First-principles data

Q: What does DD-r²SCAN give for the point defect S_O in monoclinic HfO₂ (P2₁/c) (in its lowest form at each charge) (remark: the supercell may bias an open shell's anisotropy; not checked against measurements)?
A: The slope of defect formation energy vs. (001) biaxial tensile strain, charge state -1, Fermi level at VBM is -310 meV/% and the rate of change of formation energy with axial tensile strain, stress applied along [100] only, charge -1, electron chemical potential at the valence band maximum is -78 meV/%.